Simulation summary

compound	symmetry	system	functional	remark	highest-frequency Γ mode without LO–TO splitting [cm-1]
orthorhombic Co<sub>6</sub>Zn<sub>3</sub>Si<sub>2</sub>Ge	Cmmm, orthorhombic	(001) in-plane biaxial strain of -1%	SevenNet-0 (machine-learned potential)	without LO-TO splitting	364
ScInZr2O4	Cmmm	-	MACE-MPA-0 (machine-learned potential)	without LO-TO splitting	500
rhombohedral Na<sub>2</sub>TaBiO<sub>6</sub>	R3, rhombohedral	(0001) in-plane biaxial strain of -0.8%	DFT (r2SCAN)	without LO-TO splitting	832
monoclinic TiZrSnS<sub>6</sub>	Cm, monoclinic	(001) in-plane biaxial strain of -1.6%	MACE-MPA-0+D3(BJ) (machine-learned potential)	without LO-TO splitting	344
rhombohedral ordered Mg<sub>0.75</sub>Zn<sub>0.25</sub>S	R-3m, rhombohedral	using the Mg<sub>3</sub>ZnSe<sub>4</sub> cell parameters	PET-MAD-S 1.6 (machine-learned potential)	without LO-TO splitting	337
monoclinic Mg<sub>2</sub>AgInSe<sub>4</sub>	Cm, monoclinic	-	PET-MAD-S 1.6 (machine-learned potential)	without LO-TO splitting	306
orthorhombic cobalt digermanide	Cmce, orthorhombic	ε<sub>biax</sub> = +3% in the (100) plane, all other strains zero	PET-MAD-S 1.6 (machine-learned potential)	without LO-TO splitting	245
rhombohedral Cd<sub>4</sub>SSe<sub>2</sub>Te	R3m, rhombohedral	using the Hg<sub>4</sub>SSe<sub>2</sub>Te cell parameters	DFT (r2SCAN)	without LO-TO splitting	263